First-principles data

YNiSn (space group P31m, #157), aluminum dopant on a tin site (Al_Sn), 1-in-9 replacement
functional: MACE-MPA-0 (machine-learned potential)
substitution energy: 0.30 eV

Ta2Pt9Al (space group P4/mmm), Ti substituting for Ta, 1 in 4
functional: AM05
remark: doubtful: it includes the strain energy of another functional's geometry
substitution energy: -1.27 eV

K2PdF3Cl (space group Amm2, #38), copper dopant on a palladium site (Cu_Pd), 1-in-4 replacement
functional: r²SCAN
substitution energy: -0.69 eV

In2Al5Sb7 (space group I-4m2, #119), silicon dopant on an aluminum site (Si_Al) (site 3 of 3), 1-in-10 replacement
functional: r2SCAN+D3(BJ)-ATM+SOC
remark: doubtful: it includes the strain energy of another functional's geometry
substitution energy: 1.78 eV

BeZn3Te4 (space group P-43m), Sb substituting for Te, 1 in 16
functional: HSE06
remark: doubtful: it includes the strain energy of another functional's geometry
substitution energy: 2.04 eV

Ca3Sc3ZnS8 (space group R-3m, #166), tellurium dopant on a sulfur site (Te_S) (6-fold site), 1-in-16 replacement
functional: r2SCAN+SOC
remark: doubtful: it includes the strain energy of another functional's geometry
substitution energy: 2.44 eV

M-type GdTaO4 (space group C2/c), Se substituting for Ta, 1 in 4
functional: r²SCAN
remark: doubtful: it includes the strain energy of another functional's geometry
substitution energy: 9.44 eV

Pd4NiCuSn2 (space group Pmmm), Ag substituting for Ni, 1 in 4
functional: PBEsol
substitution energy: 0.55 eV

HfTiAg2 (space group P4mm, #99), niobium dopant on a hafnium site (Nb_Hf), 1-in-8 replacement
functional: PET-MAD-S 1.6 (machine-learned potential)
substitution energy: 0.46 eV

ScFeC2 (space group P4/nmm), Ni substituting for Fe, 1 in 8
functional: HSE06
remark: doubtful: it includes the strain energy of another functional's geometry
substitution energy: -0.31 eV

NaVF4 (space group P21/c, #14), oxygen dopant on a fluorine site (O_F) (site 3 of 4), 1-in-32 replacement
functional: r²SCAN
substitution energy: 0.97 eV

BaTiPt (space group P4/nmm), Ni substituting for Pt, 1 in 8
functional: PBEsol
remark: doubtful: it relaxed to a cell whose proportions differ from the given one's by over 8%
substitution energy: 1.66 eV

WC-type ZrTe, tantalum dopant on a zirconium site (Ta_Zr), 1-in-18 replacement
functional: PET-OMAD-S (machine-learned potential)
substitution energy: 2.27 eV

Sc6InAl5 (space group C2/m, #12), gallium dopant on an aluminum site (Ga_Al) (site 3 of 3), 1-in-10 replacement
functional: r²SCAN
substitution energy: -0.27 eV

Sn5BiSe6 (space group C2/m, #12), aluminum dopant on a tin site (Al_Sn) (site 3 of 3), 1-in-20 replacement
functional: PET-OMat-S (machine-learned potential)
remark: doubtful: it relaxed to a cell whose proportions differ from the given one's by over 8%
substitution energy: 0.25 eV

hcp Ag (space group P63/mmc), Fe substituting for Ag, 1 in 36
functional: HSE06
remark: doubtful: it includes the strain energy of another functional's geometry
substitution energy: 0.67 eV

Fe4GaAl5 (space group P4/mmm, #123), zinc dopant on a gallium site (Zn_Ga), 1-in-4 replacement
functional: r²SCAN
remark: doubtful
substitution energy: -1.02 eV

Ti3Sn (space group Pm-3m, #221), beryllium dopant on a tin site (Be_Sn), 1-in-8 replacement
functional: PET-MAD-S 1.6 (machine-learned potential)
substitution energy: 1.30 eV

L12 Au3Cu, rhodium dopant on a copper site (Rh_Cu), 1-in-8 replacement
functional: PBEsol
substitution energy: 0.70 eV

KAgSe (space group P4/nmm, #129), gold dopant on a silver site (Au_Ag), 1-in-8 replacement
functional: PET-OMAD-S (machine-learned potential)
remark: doubtful
substitution energy: 0.44 eV

Na2PdH4 (space group I4/mmm, #139), iron dopant on a palladium site (Fe_Pd), 1-in-4 replacement
functional: PET-OMat-S (machine-learned potential)
substitution energy: 2.23 eV

WSnS4 (space group P-3m1, #164), chlorine dopant on a sulfur site (Cl_S) (site 3 of 4), 1-in-24 replacement
functional: PBEsol
remark: doubtful: it includes the strain energy of another functional's geometry
substitution energy: 1.13 eV

Hf5Co2Sb (space group Fmmm), Mo substituting for Hf (3-fold site), 1 in 20
functional: PET-OMAD-S (machine-learned potential)
substitution energy: 1.11 eV

Hf2GeSb (space group R3m), Bi substituting for Sb, 1 in 13
functional: PBEsol
substitution energy: 0.72 eV

TiSi4TaC6 (space group P3m1, #156), phosphorus dopant on a silicon site (P_Si) (site 1 of 4), 1-in-16 replacement
functional: PBEsol
substitution energy: 0.58 eV

LaZn3In (space group C2/m, #12), magnesium dopant on a zinc site (Mg_Zn) (4-fold site), 1-in-18 replacement
functional: PET-OMAD-S (machine-learned potential)
substitution energy: 0.12 eV

La2ZnPtO6 (space group P21/c, #14), selenium dopant on an oxygen site (Se_O) (site 3 of 3), 1-in-24 replacement
functional: PBEsol
substitution energy: 4.11 eV

MgCd2HgTe4 (space group Amm2), Zn substituting for Cd, 1 in 8
functional: r2SCAN+SOC
remark: doubtful: it includes the strain energy of another functional's geometry
substitution energy: 0.07 eV

In2PSb (space group P3m1, #156), germanium dopant on a phosphorus site (Ge_P), 1-in-9 replacement
functional: PBEsol
substitution energy: 0.55 eV

YIrAl4Si2 (space group P4/mmm, #123), silver dopant on an iridium site (Ag_Ir), 1-in-4 replacement
functional: AM05
remark: doubtful: it includes the strain energy of another functional's geometry
substitution energy: 3.03 eV

InGaAsSb (space group P2221, #17), bismuth dopant on an antimony site (Bi_Sb), 1-in-8 replacement
functional: PBEsol
substitution energy: 0.41 eV

Sc2TeSe (space group P63/mmc, #194), chlorine dopant on a tellurium site (Cl_Te), 1-in-8 replacement
functional: SevenNet-0 (machine-learned potential)
substitution energy: 0.33 eV